Simulation summary

r²SCAN+D3(BJ) predicts that NbMoS₄ (niobium molybdenum sulfide) (space group #38) (remark: without LO-TO splitting) has an ω_max(Γ) of 401 1/cm.

r²SCAN+D3(BJ) gives Y₃ScS₆ (yttrium scandium sulfide) (space group #8) (remark: doubtful) a CBM effective mass of 0.61 m_0.